Calculated properties

r²SCAN-D4//ωB97X-D3(BJ) predicts that the pre-reaction complex of the gas-phase ligand exchange Sn(C2H5)Cl3 + Zn(C2H5)2 → Sn(C2H5)2Cl2 + Zn(C2H5)Cl (singlet) (remark: not checked against measurements) has a H − H(separated reactants) at 298 K of -23.2 kJ/mol.
r²SCAN-D4//rev-vdW-DF2 gives solid Os(C5Me5)H5 (molecular crystal, space group P21212, 4 formula units per primitive cell) (remark: the same calculation in rev-vdW-DF2 missed its lab check on differences between like compounds; melting and decomposition are ignored; this method overstates metal-organics' vapor pressures, on average over tenfold; a very soft mode may overstate the entropy and pressure) a decadic logarithm of the saturation pressure p_sat in Pa at 25 °C of 1.4, a decadic logarithm of the saturation pressure p_sat in Pa at 50 °C of 2.4, a decadic logarithm of the saturation pressure p_sat in Pa at 100 °C of 4.1, a decadic logarithm of the saturation pressure p_sat in Pa at 150 °C of 5.4 and a sublimation point at 1 Torr of 316 K.
TASK gives an extra oxygen atom in an interstitial position near the boundary between Al2O3 (amorphous) and In2O3(001) (bixbyite) (0.0 Å into the amorphous Al2O3 from interface 2, bonded to 1 Al + 1 In + 1 O at charge +2, bonded to 4 In at charge -2) (remark: one site in one model; a metastable level in HSE06; the glass itself may hold the carrier; the same calculation in HSE06 missed its lab check) a charge-transition level (+1/0) above the valence band edge of bixbyite In2O3 of 0.72 eV.
PBEsol gives Zr-site Au at an ⟨a⟩ edge dislocation of the prismatic slip system in Zr (space group P63/mmc) (Burgers vector 1/3⟨11-20⟩, line along [0001], glide plane (1-100), one defect per 10.2 Å of line) a dNN(Au) in the bulk of 3.10 Å and a Löwdin partial charge of Au in bulk material of 0.52 e.
r²SCAN on r²SCAN+rVV10 geometries predicts that an N atom (bonded to 2 C and Si, and to Cu of the surface) of intact adsorbed SiH2(NEt2)2 on adsorbate-free Cu (111) facet (coverage 0.67 per nm²) has an initial-state Bader charge of N (no core hole) of -1.46 e, a N Bader charge (core-hole state, incl. hole charge) of -1.30 e and an increase in the adsorbate's Bader electron population with the core hole (an overestimate of the charge transfer) of 0.57.
rev-vdW-DF2 gives an ordered monolayer of the carboxylic acid C7H5F9O2 (R-COOH → RCOO* + ½ H2, R = 1H,1H,2H,2H-perfluorohexyl) on bare Rh(111) (3.22 molecules per nm², 2 per cell) (remark: this kind of calculation missed its lab check; such changes were mostly too negative) a work function shift relative to the uncoated surface of 0.53 eV.
harmonic transition-state theory on r²SCAN+rVV10//rev-vdW-DF2 gives the reaction Ru(cod)(CO)3* + O* → Ru(cod)(CO)2* + CO2* on Ru(0001) precovered with 7.5 O per nm² (1.59 nm² cell, cod: 1,5-cyclooctadiene) (remark: the same calculation in rev-vdW-DF2 missed its lab check on clean surfaces' barriers; a ligand is bound by another atom than usual; the barrier may be too low, as DFT didn't follow the whole path; DFT didn't follow the whole path; may be too fast, as any rise to the separated fragments isn't counted) a log10 k_fwd (s⁻¹ per site, unit coverages) at 200 °C of -7.1, a log10 k_fwd (s⁻¹ per site, unit coverages) at 300 °C of -3.4 and a log10 k_fwd (s⁻¹ per site, unit coverages) at 400 °C of -0.9.
RPBE//rev-vdW-DF2 gives the reaction Co(iPr-amd)2* → Co(CH3CH(CH3)NC(CH3)NC(CH3)CH3)(iPr-amd)* + H* on Co/Si-terminated CoSi(100) precovered with 2.6 CH3 per nm² (1.56 nm² cell, iPr-amd: N,N'-diisopropylacetamidinate) (remark: the barrier may be far too high, as the path may not begin at the reactant's lowest pose; may be bound too weakly, as this method favours another spin) a TS energy vs. gas-phase reactant of 2.00 eV.
PBEsol (partly with r²SCAN force constants) + T-matrix and Boltzmann transport gives interstitial Zn in 4H-SiC (space group P63mc) (4H polytype, neutral, averaged over directions) (remark: the same calculation in r2SCAN missed its lab check; from a small supercell, whose images affect the defect strongly) a lattice thermal conductivity κL (300 K, 1e17 defects/cm³) of 422 W/(m·K), a phonon thermal conductivity at 300 K and a defect density of 1 × 10¹⁸ cm⁻³ of 401 W/(m·K), a lattice thermal conductivity at 300 K for a defect concentration of 1 × 10¹⁹ cm⁻³ of 307 W/(m·K) and a κL at 300 K with 1 × 10²⁰ defects/cm³ of 146 W/(m·K).
r2SCAN predicts that B on Ga's site next to interstitial Li in wurtzite GaN (space group P63mc) (charge +1, Cs symmetry, local vibrational mode: the 7th highest of 9, in a phonon gap) (remark: its lab check passed, but had no case like this) has an isotope shift Δω of the harmonic mode frequency for the ⁶Li defect relative to the ⁷Li defect of 0.9 cm^-1 and a harmonic vibrational frequency shift on substituting ¹⁰B for the defect's ¹¹B of 5.6 cm^-1.
LAK on r²SCAN geometries predicts that an O atom (bonded to 3 Ga; 2.48 Å from the defect) at an O vacancy (charge +2; the missing O was bonded to 3 Ga; nearest metals Ga at 1.7 Å, Ga at 2.1 Å, Ga at 2.2 Å, Ga at 2.5 Å and Ga at 3.3 Å) in amorphous In-Ga oxide (In:Ga = 1:5) (remark: such values missed their lab check; a learned potential made the glass) has an electric quadrupole coupling constant C_Q of the O-17 nucleus of 3.56 MHz.
PBEsol gives rock salt ZnS with Mg on 50% of the cation sites (stress-free, one quasi-random Zn24Mg24S48 cell) (remark: not checked against measurements) an a-axis lattice parameter of 5.104 Å.
TASK on r²SCAN geometries gives Mn-doped SiGe (F-43m, 3.7×10²⁰ cm⁻³, 1.56% of Ge sites substituted) (ordered alloy, periodic array of neutral dopants, at the undoped r2SCAN lattice, no spin-orbit coupling) (remark: not checked against measurements; its carriers are neither clearly free nor bound; the valence band edge is ill-defined) an average energy of the majority-spin Mn d states in the valence band relative to the VB edge of -0.11 eV, a bottom of the majority-spin Mn d level in the valence band (above the valence band edge) of -0.11 eV, an E_top of the majority-spin Mn d valence-band level, E − E_VBM of -0.10 eV, a majority-spin Mn d-level occupancy in the VB of 97 % and a share on Mn of the majority-spin Mn d level in the valence band of 26 %.
r2SCAN predicts that the Ir_i defect in beta-Si3N4 (charge +3) (remark: such values missed their lab check) has a mean initial-state N 1s binding energy shift of 6 atoms at 2.3 Å from the defect centre, relative to the pristine crystal of 3.06 eV and a mean initial-state N 1s binding energy shift of 3 atoms at 3.3 Å from the defect centre, relative to the pristine crystal of 1.37 eV.
PBEsol on r²SCAN+rVV10 geometries gives a shorted capacitor of polar (Pca21) HfO2 (001) between W(110) electrodes (8 cation planes thick, bcc W strained to fit the film, abrupt single-domain model, polarization counted from cubic fluorite, with 1/2 N added for each outermost cation at its top interface) (remark: not checked against measurements) a ferroelectric modulation of the two-interface mean electron barrier (P↑ minus P↓) of -0.23 eV and an energy difference between polarization states (up minus down) of 0.04 J/m^2.
harmonic transition-state theory on optB88-vdW//rev-vdW-DF2 gives the reaction Ir(EtCp)(cod)* + O* → Ir(cyclo[CCH2CH2CHCHCH2CH2CH])(EtCp)* + OH* on Ir(211) precovered with 7.7 O per nm² (1.82 nm² cell, cod: 1,5-cyclooctadiene) (remark: the same calculation in rev-vdW-DF2 missed its lab check on clean surfaces' barriers; may be too fast, as any rise to the separated fragments isn't counted) a log10 k_fwd (s⁻¹ per site, unit coverages) at 200 °C of -2.1, a log10 k_fwd (s⁻¹ per site, unit coverages) at 300 °C of 0.6 and a log10 k_fwd (s⁻¹ per site, unit coverages) at 400 °C of 2.5.